DFT results

tetragonal Zr$_2$PtGa$_2$ (P4/mbm, no. 127) | DFT (PBEsol) | density of states within about 0.4 eV of the Fermi energy 0.440 states/eV per atom
trigonal dititanium carbide (P$\bar{3}$m1, no. 164), neutral interstitial Ti, supercell size: 27 atoms | r2SCAN+rVV10 | density of states within about 0.4 eV of the Fermi energy 0.815 states/eV per atom
ScGeSbSe4 (R3m), neutral Se vacancy (next to 3 Ge), 28-atom cell | DFT-LDA | density of states within about 0.4 eV of the Fermi energy 0.369 states/eV per atom
trigonal Pt$_5$S$_5$Se$_3$Te$_2$ (P3m1, no. 156), neutral Se on the Te site (site 2 of 2), supercell size: 45 atoms | SCAN+rVV10 | density of states within about 0.4 eV of the Fermi energy 0.234 states/eV per atom
A15 tungsten, Pb substitutional (12-fold site), 1 out of 32 | optB86b-vdW | density of states within about 0.4 eV of the Fermi energy 0.570 states/eV per atom
Hf4NbN4 (I4/m), neutral Nb-on-Hf antisite, 36-atom cell | DFT (PBEsol) | density of states within about 0.4 eV of the Fermi energy 0.331 states/eV per atom
cubic SrPd$_4$In (F$\bar{4}$3m, no. 216), neutral Pd on the Sr site, supercell size: 24 atoms | r2SCAN+rVV10 (remark: doubtful) | density of states within about 0.4 eV of the Fermi energy 0.626 states/eV per atom
Cr3Si-type trimolybdenum silicide, Cd-on-Si substitution, 12.5% Cd substitution | optB88-vdW | density of states within about 0.4 eV of the Fermi energy 0.500 states/eV per atom
Zr2VFe3 (P63/mmc), Ta substituting for V, 1 in 6 | DFT (r2SCAN) (remark: doubtful) | density of states within about 0.4 eV of the Fermi energy 0.807 states/eV per atom | spin polarisation in the vicinity of the Fermi level 14.43 % | net spin magnetization integrated over the cell 23.22 μ_B | largest local spin magnetic moment μ$_{spin}$ 2.460 μ_B
tetragonal MoSn$_5$ (I4/mcm, no. 140), neutral Mo monovacancy, supercell size: 24 atoms | r2SCAN+D3(BJ) | density of states within about 0.4 eV of the Fermi energy 0.434 states/eV per atom
trigonal NbMoSeTe$_3$ (P3m1, no. 156), vanadium-on-Nb substitution, 1 out of 4 | rVV10 | density of states within about 0.4 eV of the Fermi energy 0.475 states/eV per atom | spin polarisation in the vicinity of the Fermi level -6.74 % | net spin magnetization integrated over the cell 3.049 μ_B | largest local spin magnetic moment μ$_{spin}$ 1.333 μ_B
MoN (P3m1) | hybrid DFT (HSE06) | density of states within about 0.4 eV of the Fermi energy 0.451 states/eV per atom
orthorhombic ZrAuGaSn (Pmmm, no. 47), neutral Ga on the Au site, supercell size: 32 atoms | optB86b-vdW | density of states within about 0.4 eV of the Fermi energy 0.438 states/eV per atom
orthorhombic Cu$_4$MnHgGe$_2$Te$_8$ (Amm2, no. 38) | DFT (PBEsol) | density of states within about 0.4 eV of the Fermi energy 0.238 states/eV per atom | spin polarisation in the vicinity of the Fermi level -7.96 % | largest local spin magnetic moment μ$_{spin}$ 3.996 μ_B | excess enthalpy over a mechanical mixture of I$\bar{4}$2m Cu$_2$HgGeTe$_4$ and I$\bar{4}$2m Cu$_2$MnGeTe$_4$ 3.322 meV per atom
trigonal ZrW$_2$CrMo$_2$N$_6$ (P312, no. 149) | DFT (r2SCAN) | density of states within about 0.4 eV of the Fermi energy 0.481 states/eV per atom
triclinic La$_4$BiAs$_2$Te (P$\bar{1}$, no. 2) | DFT (r2SCAN) | density of states within about 0.4 eV of the Fermi energy 0.315 states/eV per atom
monoclinic Ru$_5$Rh$_4$Pt (Pm, no. 6) | HSE03 | density of states within about 0.4 eV of the Fermi energy 0.974 states/eV per atom
cubic Pd$_3$In (Pm$\bar{3}$m, no. 221), Pt-on-In substitution, 25% Pt substitution | hybrid DFT (HSE06) | density of states within about 0.4 eV of the Fermi energy 0.588 states/eV per atom
tetragonal Hf$_2$CuAs$_4$ (P$\bar{4}$m2, no. 115), Ni-on-Cu substitution, 1 out of 4 | SOGGA | density of states within about 0.4 eV of the Fermi energy 0.264 states/eV per atom
cubic PdNi$_4$In (F$\bar{4}$3m, no. 216), Cu-on-Ni substitution, 3.12% Cu substitution | DFT (PBEsol) | density of states within about 0.4 eV of the Fermi energy 1.175 states/eV per atom
monoclinic MnAu$_7$ (C2/m, no. 12) | DFT (PBEsol) | density of states within about 0.4 eV of the Fermi energy 0.338 states/eV per atom | spin polarisation in the vicinity of the Fermi level -9.22 % | largest local spin magnetic moment μ$_{spin}$ 4.102 μ_B
Ti5Se4 (I4/m), Li substituting for Ti (12-fold site), 4% Li | DFT (PBEsol) | density of states within about 0.4 eV of the Fermi energy 0.724 states/eV per atom
orthorhombic ZrTiGe (Ima2, no. 46) | DFT (PBEsol) | density of states within about 0.4 eV of the Fermi energy 0.683 states/eV per atom | excess enthalpy over a mechanical mixture of I4/mcm Zr$_2$Ge and I4/mcm Ti$_2$Ge 40.99 meV per atom
orthorhombic tungsten diphosphide, Au-on-W substitution, 12.5% Au substitution | hybrid DFT (HSE06) (remark: doubtful: the average over energy may be far from the value at the Fermi level itself, and can even change the other way) | density of states within about 0.4 eV of the Fermi energy 0.166 states/eV per atom
delta-Ni2Al3 (P-3m1) | optB88-vdW | density of states within about 0.4 eV of the Fermi energy 0.276 states/eV per atom
rhombohedral YScPd$_4$Sn$_2$ (R$\bar{3}$m, no. 166) | DFT (r2SCAN) | density of states within about 0.4 eV of the Fermi energy 0.460 states/eV per atom
tetragonal HfMoN (P4/nmm, no. 129), Se-on-N substitution, 1 out of 8 | PBEsol+U | density of states within about 0.4 eV of the Fermi energy 0.383 states/eV per atom
trigonal Mg$_3$Y$_3$PdCuAl (P3, no. 143), neutral Y monovacancy, supercell size: 27 atoms | DFT (PBEsol) | density of states within about 0.4 eV of the Fermi energy 0.742 states/eV per atom
rhombohedral iridium trioxide (R$\bar{3}$c, no. 167), neutral interstitial O, supercell size: 32 atoms | DFT-LDA | density of states within about 0.4 eV of the Fermi energy 0.547 states/eV per atom
B2 TiRu (Pm$\bar{3}$m, no. 221), Sc-on-Ru substitution, 12.5% Sc substitution | DFT (r2SCAN) | density of states within about 0.4 eV of the Fermi energy 0.579 states/eV per atom
triclinic Au$_4$InSi (P$\bar{1}$, no. 2), neutral Au monovacancy (site 3 of 4), supercell size: 36 atoms | TASK | density of states within about 0.4 eV of the Fermi energy 0.275 states/eV per atom
FeCo14Ge (P4/mmm), neutral Ge-on-Co antisite (site 3 of 5), 32-atom cell | DFT (PBEsol) | density of states within about 0.4 eV of the Fermi energy 1.246 states/eV per atom | spin polarisation in the vicinity of the Fermi level -45.60 % | net spin magnetization integrated over the cell 42.07 μ_B | largest local spin magnetic moment μ$_{spin}$ 2.385 μ_B